rev-vdW-DF2 predicts that the reaction Al(Me-amd)(C2H5)2* → Al(C2H5)2* + Me-amd* on Al/Cu-terminated η2-CuAl(001) (axes b < c < a) (Me-amd: N,N'-dimethylacetamidinate) (remark: this method missed its lab check) has an Ea from the adsorbed reactant of 0.29 eV and a transition-state energy relative to the gas-phase reactant of -1.60 eV.
optB88-vdW//rev-vdW-DF2 gives RhCl(PF3)2* dissociation to Rh(PF3)2* + Cl* on CH3/Rh(211) with 7.9 CH3 species/nm² (1.78 nm² cell) (remark: the same calculation in rev-vdW-DF2 missed its lab check on clean surfaces' barriers; the layer rearranges into a higher form than its reference, and a lower one may exist; a pose with a barely broken bond is lower; an adsorbed state may be short-lived; the barrier may be too high, as the path starts above the reactants' lowest state; the saddle has no imaginary mode on a rigid slab; the search may have missed a lower arrangement of the layer) an Ea from the adsorbed reactant of 0.55 eV.
r²SCAN+rVV10//rev-vdW-DF2 gives the reaction CH3CH(CH3)OH* → CH3CH(CH3)O* + H* on Mo(110) precovered with 4.5 N(CH3)2 per nm² (1.12 nm² cell) (remark: the same calculation in rev-vdW-DF2 missed its lab check on clean surfaces' barriers; the layer rearranges into a higher form than its reference, and a lower one may exist) an Ea from the adsorbed reactant of 0.32 eV.
RPBE//rev-vdW-DF2 predicts that cleavage of TiI4* into TiI3* + I* on a C54-type TiSi2(111) slab terminated by Si and pre-covered by 5.9 I per nm² (1.36 nm² cell) (remark: the layer has a lower arrangement that the search missed; the surface itself rearranges; only an estimate, as no saddle converged; the reactant is unbound in this method, so this means little) has an Ea from the adsorbed reactant of 4.28 eV.
RPBE//rev-vdW-DF2 gives H2O(ads) → OH(ads) + H(ads) on chd-precovered (1.9 nm⁻²) Ru(0001) (1.59 nm² cell, chd: 1,3-cyclohexadiene) an Ea from the adsorbed reactant of 0.69 eV and a reverse barrier referenced to the products adsorbed separately of 1.19 eV.
RPBE//rev-vdW-DF2 predicts that the decomposition of surface-bound CH3NC(CH3)NCH to surface-bound CH3NC(CH3)N and CH on aluminum-terminated NiAl(100) has an Ea from the adsorbed reactant of 0.67 eV.
optB88-vdW//rev-vdW-DF2 predicts that the reaction MoCl* → Mo* + Cl* on Si-terminated Mo3Si(110) precovered with 5.9 Si per nm² (1.35 nm² cell) (remark: the same calculation in rev-vdW-DF2 missed its lab check on clean surfaces' barriers; the surface itself rearranges; the top lies below the separated reactants or products) has an Ea from the adsorbed reactant of 0.24 eV and a transition-state energy relative to that on the clean surface, both referenced to the gas phase of -0.51 eV.
rev-vdW-DF2 predicts that CH3CH2I* dissociation to CH3CHI* and H* on the Ir(111) surface at a Cp precoverage of 1.9 nm⁻² (1.61 nm² cell) (remark: this method missed its lab check on clean surfaces' barriers; the layer has a lower arrangement that the search missed; further bonds break past the saddle) has an Ea from the adsorbed reactant of 1.02 eV and a reverse barrier referenced to the products adsorbed separately of 1.20 eV.